Compound, System, Functional, Remark, Surface stress component parallel to the 5.27 Å lattice vector (positive = tensile) [N/m], Diagonal component of the surface stress tensor perpendicular to the 5.27 Å lattice vector (tension taken as positive) [N/m], Absolute shear surface stress along the 5.27 Å lattice vector [N/m]
"freestanding (011)-oriented ZrO2 thin film 8 cation layers thick, cut from the ferroelectric orthorhombic Pca2_1 phase", "c-axis polarization, 38 Å² cell, 3 H2O added to each surface, 1 H⁺ relocated from the positively poled to the negatively poled surface", r2SCAN+rVV10, not checked against measurements, -0.23, 1.29, 0.10